formula & system & method & remark & result \\
\hline
amorphous In-Ga oxide (In:Ga = 3:1) & O atom (bonded to 3 In and 1 Ga at 1.86 to 2.38 Å), defect-free, quenched sample 3 & HSE06 on r²SCAN geometries & such values missed their lab check; a learned potential made the glass & oxygen-17 quadrupolar coupling C_Q 2.17 MHz \\
overlayer of O atoms on ε-TaN(10-11) (N termination) & slab area 1.12 × 10⁻¹⁴ cm² per cell & rev-vdW-DF2 & - & work function for an areal density of 0.9 adsorbates per nm² 4.43 eV; mean Bader charge per adsorbate at 0.9 per nm² -1.14 e; work function for an areal density of 3.6 adsorbates per nm² 4.91 eV; mean Bader charge per adsorbate at 3.6 per nm² -1.13 e; work function for an areal density of 5.4 adsorbates per nm² 5.27 eV; mean Bader charge per adsorbate at 5.4 per nm² -1.12 e \\